Computed values

PBE run on Mg (C2/m) finished: compression modulus = 37 GPa [measured: Mg (hcp, P63/mmc): bulk modulus = 35 GPa (298 K)]
SevenNet-0 (machine-learned potential) run on As2In5P3 (I-4m2, no. 119) finished: atomic volume = 27.5 A^3/atom
PET-MAD-S 1.6+D3(BJ) (machine-learned potential) run on OZn (F-43m, no. 216), ε_[111] = -0.8%, uniaxial finished: energy difference ΔE with respect to the unstrained lattice = 0.421 meV per atom, uniaxial stress (tension positive) = -1.389 GPa
PBE+U run on Cd2GdMg2Pt (P-62m, no. 189) finished: heat of formation = -0.46 eV/atom